Q: What does ωB97X-D3(BJ) give for gaseous OsOF4⁻ (doublet, anion of: tetrafluorooxoosmium)?
A: The minimum Hirshfeld spin population on any F atom is 0.00 and the highest Hirshfeld atomic spin density on any F atom is 0.04.

Task: estimate the ωB97X-D3(BJ) result for gaseous TaPhF4⁻ (doublet, anion of: tetrafluoro(phenyl)tantalum).
Answer: minimum Hirshfeld spin population on any F atom 0.02 and highest Hirshfeld atomic spin density on any F atom 0.03

Task: estimate the ωB97X-D3(BJ) result for gaseous [(CuF)2]⁻ (doublet, anion of: copper monofluoride dimer).
Answer: minimum Hirshfeld spin population on any F atom 0.00 and highest Hirshfeld atomic spin density on any F atom 0.05

Task: estimate the ωB97X-D3(BJ) result for gaseous Si(nPr)F3⁻ (doublet, anion of: trifluoro(propyl)silane) (remark: the ion is at best metastable).
Answer: minimum Hirshfeld spin population on any F atom 0.03 and highest Hirshfeld atomic spin density on any F atom 0.10

Q: What does ωB97X-D3(BJ) give for gaseous VOF3⁺ (doublet, cation of: trifluorooxovanadium)?
A: The minimum Hirshfeld spin population on any F atom is 0.02 and the highest Hirshfeld atomic spin density on any F atom is 0.05.

Q: What does ωB97X-D3(BJ) give for gaseous c-C4H3F5⁺ (doublet, cation of: 1,1,2,2,3-pentafluorocyclobutane)?
A: The minimum Hirshfeld spin population on any F atom is 0.01, the highest Hirshfeld atomic spin density on any F atom is 0.08, the lowest Hirshfeld spin population on one C atom that bears no H is 0.25, the highest Hirshfeld spin population on one C atom that bears no H is 0.27, the Hirshfeld spin population of the CH<sub>2</sub> fragment is 0.07 and the Hirshfeld spin population of the CH fragment is 0.08.

Q: What does ωB97X-D3(BJ) give for gaseous WOF4⁺ (doublet, cation of: tetrafluorooxotungsten)?
A: The minimum Hirshfeld spin population on any F atom is -0.01 and the highest Hirshfeld atomic spin density on any F atom is 0.07.

Q: What does ωB97X-D3(BJ) give for gaseous WHF2⁻ (triplet, anion of: difluorohydridotungsten) (remark: a ground state's spin is unsure)?
A: The minimum Hirshfeld spin population on any F atom is 0.04 and the highest Hirshfeld atomic spin density on any F atom is 0.07.

Task: estimate the ωB97X-D3(BJ) result for gaseous [(ZnF2)2]⁺ (doublet, rearranged, cation of: zinc difluoride dimer).
Answer: minimum Hirshfeld spin population on any F atom 0.00 and highest Hirshfeld atomic spin density on any F atom 0.51